Computed values

Q: What does DFT-r2SCAN give for GeO₈SiSn₂ (Imm2) (remark: doubtful: it includes the strain energy of another functional's geometry)?
A: The energy of mixing ΔE_mix (reference states: SnGeO₄ and SnSiO₄, both in space group I41md) is 3.014 meV/atom.